single-silanol-terminated (101) surface of α-cristobalite SiO₂ with a hydroxyl density of 4.9 nm⁻², etch step (*O)3TiF + HF(g) → (*O)2TiF2···*OH (HF adding across the Ti-O back bond; Ti in place of the reacting Si atom), in-plane cell area of 1.63 nm² / r²SCAN+rVV10 / vacuum-referenced highest occupied eigenvalue of the slab prior to the step: -8.26 eV / lowest unoccupied level of the slab relative to the vacuum level before reaction: -3.30 eV / change in surface-normal dipole per cell at the TS vs. the pre-reaction surface (outward positive): -0.17 e Å
Si(111):H (one H per top-layer Si), reaction Si-H* + AlMe3 → Si-AlMe2* + CH4 (ligand exchange on a hydrogen-ended surface), simulation cell of area 1.15 nm² / r²SCAN+rVV10 (remark: its k-points omit Γ, so the gap may be too wide) / position of the slab's highest filled level on the vacuum scale prior to the reaction step: -5.05 eV / slab LUMO energy relative to vacuum before the reaction step: -3.62 eV / highest occupied level of the slab relative to the vacuum level after the reaction and removal of any gaseous product: -4.80 eV
fluorinated monoclinic HfO2(001), with 7.6 bridging F per nm², after adsorbing 1.9 HF per nm², 1.05 nm² cell / HSE06//r²SCAN+rVV10 (remark: the starting surface has a lower form) / valence band edge of the slab, referenced to the vacuum level: -9.06 eV / CBM of the slab vs. vacuum: -3.17 eV
amorphous Al₂O₃ surface bearing 7.2 OH groups per nm², full inhibitor layer of trimethylamine (bound by NMe3 → NMe3*), 1.11 nm² supercell, coverage of 0.9 molecules/nm² / r²SCAN+rVV10 (remark: another form might fill its gaps; one patch of a glass that a learned potential made; the slab has a lower form; this layer may not form) / energy of the highest occupied electronic state of the slab with respect to the vacuum level: -6.22 eV / LUMO energy of the slab relative to the vacuum level: -1.57 eV